First-principles data

According to r2SCAN+rVV10, triclinic C16H8F4I2N2O2 [P-1, No. 2] has an average atomic basin volume of carbon from Bader analysis of 9.6 Å^3, an average atomic basin volume of hydrogen from Bader analysis of 5.8 Å^3, an average atomic basin volume of oxygen from Bader analysis of 15.3 Å^3, an average atomic basin volume of nitrogen from Bader analysis of 9.2 Å^3, an average atomic basin volume of iodine from Bader analysis of 42.9 Å^3 and an average atomic basin volume of fluorine from Bader analysis of 16.1 Å^3.

At the DFT-r2SCAN level, tetragonal Ti-In-Al compound Ti5In2Al [I4/mmm, No. 139] shows an average atomic basin volume of titanium from Bader analysis of 14.8 Å^3, an average atomic basin volume of indium from Bader analysis of 24.1 Å^3 and an average atomic basin volume of aluminum from Bader analysis of 22.0 Å^3.

At the r2SCAN+U level, Mg2MnF6 [P42/mnm] shows an average atomic basin volume of magnesium from Bader analysis of 4.5 Å^3, an average atomic basin volume of manganese from Bader analysis of 9.9 Å^3 and an average atomic basin volume of fluorine from Bader analysis of 14.2 Å^3.

According to DFT-r2SCAN, rhombohedral ZnInPS [R3m, No. 160] has an average atomic basin volume of zinc from Bader analysis of 14.8 Å^3, an average atomic basin volume of indium from Bader analysis of 20.2 Å^3, an average atomic basin volume of phosphorus from Bader analysis of 27.7 Å^3 and an average atomic basin volume of sulfur from Bader analysis of 29.1 Å^3.